Calculated properties

We ran transition-state theory on HSE06-D3(BJ)//r²SCAN+rVV10 with a ωB97M-V cluster correction on the etch step (*O)3Si(OH) + H2O(g) → (*O)2Si(OH)2 + *OH (H2O breaking the Si-O back bond) on (101) α-cristobalite SiO₂ bearing 4.9 NH₂ groups per nm² (periodic slab with a lateral area of 1.63 nm²) (remark: r2SCAN+rVV10 missed its lab check on barriers; a higher saddle may lie on the way; the surface is metastable, as it has a lower form) and found that its log₁₀[r(1 Torr, 25 °C)/s⁻¹] for reaction from the gas phase (r per free site) is -19.9, its log₁₀[r(1 Torr, 250 °C)/s⁻¹] for reaction from the gas phase (r per free site) is -10.6, its log₁₀[r(1 Torr, 600 °C)/s⁻¹] for reaction from the gas phase (r per free site) is -5.5, its common logarithm of the rate coefficient in s⁻¹ for crossing the barrier from the adsorbed state at 25 °C is -16.6, its common logarithm of the rate coefficient in s⁻¹ for crossing the barrier from the adsorbed state at 250 °C is -4.0 and its common logarithm of the rate coefficient in s⁻¹ for crossing the barrier from the adsorbed state at 600 °C is 2.7.

We ran DD-r²SCAN on the (Sc(Ga)–Li(Ga)) defect complex in wurtzite GaN (spin magnetic moments of 2 and 1 μB in charge states 0 and -1, respectively) (remark: the spin is unsure; from an extrapolated curve; such barriers missed their lab check, and real ones can be far lower) and found that its classical activation energy for electron capture at charge 0, from the CC diagram is 1.52 eV, its Marcus-theory energy barrier to electron capture, initial charge 0 is 1.69 eV, its classical barrier to hole trapping by the defect in charge state -1, from configuration-coordinate curves is 0.05 eV and its Marcus hole-capture barrier, q = -1 is 0.02 eV.

When lone Cd atom on a substrate-free pristine GaSe single layer (initial adsorption site, periodic layer of 64 atoms per supercell) is calculated with r²SCAN+rVV10, the highest occupied level relative to vacuum on the atom side is -5.52 eV and the lowest unoccupied level relative to vacuum on the atom side is -3.50 eV.

When antipolar orthorhombic (Pbca) HfO2 with Sn on 6.25% of the cation sites (clamped to the polar phase's (001) plane at 0% biaxial strain, in its own lowest orientation, one quasi-random Hf30Sn2O64 cell) is calculated with r²SCAN+rVV10, the average Bader charge of Sn is 2.61 e, the average Bader charge of Hf is 2.73 e and the average Bader charge of O is -1.36 e.